single Ir adatom on Cu(111) with both in-plane lattice constants reduced by 3% | transition-state theory on r2SCAN+rVV10 (remark: not checked against measurements; only a scale, as the barrier is under 3 kT) | single-path hopping rate in the most favorable direction at 250 °C: 2.1e+11 s⁻¹ | single-path hopping rate in the most favorable direction at 400 °C: 3.5e+11 s⁻¹